Computed values

[PBEsol ΔSCF on r2SCAN+rVV10 geometries] clean C54 TiSi2(001) surface, Si atom (bonded to 2 H and 2 N, and to Si and 2 Ti of the surface) of intact adsorbed SiH2(NHtBu)2, coverage 0.64 × 10¹⁴ cm⁻² (remark: not checked against measurements; the thin slab distorts; the surface is metastable, as it has a lower form; at best metastable, as a reacted form is lower): core-level Si 2p3/2 binding-energy shift (relative to Si bonded to 2 H and 2 N in gaseous SiH2(NHtBu)2, after adding the adsorbate-free surface's work function) = -1.13 eV